Compound, System, Method, Remark, Binding energy before reaction (negative if bound) [eV], Energy change on going from the separated reactants to the product [eV]
otherwise chlorine-covered silicon (001)-(2×1) surface, "reaction SiH2Cl2(g) → SiH2Cl* + Cl* (dissociative adsorption) at the two atoms of one dimer (bare Si and bare Si), 2.36 nm² supercell", RPBE//r2SCAN+rVV10, not checked against measurements, 0.06, -1.26